With rev-vdW-DF2//r2SCAN+rVV10, we obtain for bis(acetylacetonato)dicarbonylruthenium adsorbed on OH-terminated a-MoO₃ (4.1 OH/nm²) as a model for molybdenum native oxide (1.46 nm² cell) (remark: not checked against measurements; one patch of a glass that a learned potential made) a molecular adsorption energy (negative if bound) of -1.06 eV.

Calculations on tricarbonyl(cycloheptatriene)molybdenum adsorbed on amorphous Si₃N₄ with 4.3 NH₂ and 4.3 NH per 100 Å² of surface (1.16 nm² cell) with optB88-vdW//r2SCAN+rVV10 (remark: not checked against measurements; one patch of a glass that a learned potential made; the slab has a lower form) yield a molecular adsorption energy (negative if bound) of -1.00 eV.

Calculations on tricarbonyl(cycloheptatriene)molybdenum adsorbed on clean (001) surface of C54-TiSi₂ (1.57 nm² cell) with RPBE//r2SCAN+rVV10 (remark: not checked against measurements; a lower, reacted state exists; includes a rearrangement of the surface; the adsorbed molecule has a nearly broken bond; the slab has a lower form) yield a molecular adsorption energy (negative if bound) of -0.58 eV.

Calculations on HfCl4 adsorbed on a full inhibitor layer of 3-hexyne (bound by hexyne → C6H9* + ½ H2; 2.7 per nm²), less one molecule per cell, on bare Cu(111) (1.48 nm² cell) with optB88-vdW//r2SCAN+rVV10 (remark: not checked against measurements) yield a molecular adsorption energy (negative if bound) of -1.14 eV.

With r2SCAN+rVV10, we obtain for Hf(NO3)4 adsorbed on amorphous TiO2 with 4.1 OH per nm² (1.46 nm² cell) (remark: not checked against measurements; one patch of a glass that a learned potential made) a molecular adsorption energy (negative if bound) of -1.83 eV.

Calculations on methoxo(methyl)bis(methylcyclopentadienyl)hafnium adsorbed on a full inhibitor layer of acetic acid (bound by AcOH + OH* → C2H3O2* + H2O; 3.4 per nm²), less one molecule per cell, on a-SiO₂ slab with 4.1 surface OH per nm² (1.45 nm² cell) with HSE06-D3(BJ)//r2SCAN+rVV10 (remark: not checked against measurements; one patch of a glass that a learned potential made; the slab has a lower form) yield a molecular adsorption energy (negative if bound) of -1.11 eV.

With r2SCAN+rVV10, we obtain for (1-ethyl-1,4-cyclohexadiene)(ethylbenzene)ruthenium adsorbed on a full inhibitor layer of butylphosphonic acid (bound by BuPO3H2 → PC4H10O3* + ½ H2; 5.6 per nm²) on pristine TiN(100) (1.78 nm² cell) (remark: not checked against measurements; its electronic state is in doubt) a molecular adsorption energy (negative if bound) of -0.52 eV.

With ωB97M-V//r2SCAN+rVV10, we obtain for dichlorobis(cyclopentadienyl)hafnium adsorbed on hydroxylated monoclinic ZrO₂ (1̄11) surface with a bridging OH density of 4.5 nm⁻² (1.33 nm² cell) (remark: not checked against measurements; includes a rearrangement of the surface) a molecular adsorption energy (negative if bound) of -1.76 eV.

Calculations on bis(ethylcyclopentadienyl)ruthenium adsorbed on a full inhibitor layer of ethanol (bound by EtOH + OH* → C2H5O* + H2O; 5.6 per nm²), less one molecule per cell, on Cu₂O(100) model of the Cu native oxide, with 5.6 bridging OH sites per nm² (1.43 nm² cell) with r2SCAN+rVV10 (remark: not checked against measurements) yield a molecular adsorption energy (negative if bound) of -0.77 eV.

With rev-vdW-DF2//r2SCAN+rVV10, we obtain for (cyclopentadienyl)tris(dimethylamido)hafnium adsorbed on a full inhibitor layer of bis(dimethylamino)dimethylsilane (bound by SiMe2(NMe2)2 → SiC4H12N* + C2H6N*; 1.3 per nm²), less one molecule per cell, on pristine W(110) (1.48 nm² cell) (remark: not checked against measurements) a molecular adsorption energy (negative if bound) of -1.80 eV.

With optB88-vdW//r2SCAN+rVV10, we obtain for (cyclopentadienyl)tris(dimethylamido)hafnium adsorbed on a full inhibitor layer of bis(dimethylamino)dimethylsilane (bound by SiMe2(NMe2)2 + H* → SiC4H12N* + C2H7N; 1.7 per nm²) on a-HfO₂ slab with 6.7 surface OH per nm² (1.19 nm² cell) (remark: not checked against measurements; one patch of a glass that a learned potential made) a molecular adsorption energy (negative if bound) of -1.01 eV.

With r2SCAN+rVV10, we obtain for tetrakis(ethylmethylamido)hafnium adsorbed on a full inhibitor layer of acetylacetone (enol) (bound by Hacac → C5H7O2* + ½ H2; 2.5 per nm²), less one molecule per cell, on pristine Ru(0001) (1.57 nm² cell) (remark: not checked against measurements) a molecular adsorption energy (negative if bound) of -1.39 eV.